Computed values

When hexagonal W4AuGeC2 in P-6m2 is calculated with rMS-RPBEl, the near-Fermi-level density of states (DOS, window half-width ≈ 0.2 eV) is 0.551 states/eV per atom.